DFT-r2SCAN gives Co at the Σ7 (321)[-111] symmetric tilt grain boundary in fcc Rh (substituting on the most open Rh site, one solute atom per 0.81 nm²) (remark: this method missed its lab check) a segregation energy from a substitutional site in bulk Rh (negative if bound) of -0.05 eV.